{"compound": "RuAg", "space_group": "Cmmm", "method": "r2SCAN", "DOS near EF (about ±0.2 eV) [states/eV per atom]": 0.685, "mean Fermi speed [10⁵ m/s]": 6.268, "spin polarization P close to the Fermi level [%]": -3.99, "maximum spin magnetic moment on a single atom [Bohr magnetons]": 1.338}
{"compound": "niggliite (PtSn)", "method": "PBE", "DOS near EF (about ±0.2 eV) [states/eV per atom]": 0.391, "mean Fermi speed [10⁵ m/s]": 9.448}
{"compound": "Sr2HfRuO6", "space_group": "I4/m", "system": "-1% biaxial strain in the (001) plane", "method": "r2SCAN", "DOS near EF (about ±0.2 eV) [states/eV per atom]": 0.266, "spin polarization P close to the Fermi level [%]": -100, "maximum spin magnetic moment on a single atom [Bohr magnetons]": 1.473}
{"compound": "YCo5", "space_group": "P6/mmm", "system": "-1.5% biaxial strain in the (0001) plane", "method": "RPBE", "DOS near EF (about ±0.2 eV) [states/eV per atom]": 1.453, "spin polarization P close to the Fermi level [%]": -77.45, "maximum spin magnetic moment on a single atom [Bohr magnetons]": 1.560, "experiment": "unstrained YCo5 (CaCu5 type, P6/mmm): ordered moment = 1.77 μB (for Co, 2c site, neutron diffraction)"}
{"compound": "CdMgAuSn", "space_group": "F-43m", "method": "PBEsol", "DOS near EF (about ±0.2 eV) [states/eV per atom]": 0.470, "mean Fermi speed [10⁵ m/s]": 10.23}
{"compound": "BaFe2HfO6", "space_group": "P4/mmm", "method": "revPBE", "DOS near EF (about ±0.2 eV) [states/eV per atom]": 0.598, "spin polarization P close to the Fermi level [%]": -64.78}
{"compound": "PtNi3Al4", "space_group": "Pm", "method": "PBE", "DOS near EF (about ±0.2 eV) [states/eV per atom]": 0.359}
{"compound": "Li2CuP", "space_group": "Fm-3m", "method": "PBEsol", "DOS near EF (about ±0.2 eV) [states/eV per atom]": 0.288, "mean Fermi speed [10⁵ m/s]": 5.258}
{"compound": "ordered Hf0.5Ti0.5N", "space_group": "Pmmn", "method": "WC", "DOS near EF (about ±0.2 eV) [states/eV per atom]": 0.370}
{"compound": "ordered Si0.5Ge0.5", "space_group": "P63/mmc", "method": "PBEsol", "DOS near EF (about ±0.2 eV) [states/eV per atom]": 0.364, "mean Fermi speed [10⁵ m/s]": 11.19, "shear modulus (VRH average) [GPa]": 27.72, "polycrystalline Young's modulus (Hill) [GPa]": 74.75, "E − E(P3m1) [meV per atom]": 247.4}
{"compound": "Ni2Cu3", "space_group": "I4/mmm", "method": "PBEsol", "remark": "doubtful", "DOS near EF (about ±0.2 eV) [states/eV per atom]": 0.796}
{"compound": "GeBi2Se2Te2", "space_group": "R-3m", "method": "rVV10", "DOS near EF (about ±0.2 eV) [states/eV per atom]": 0.113}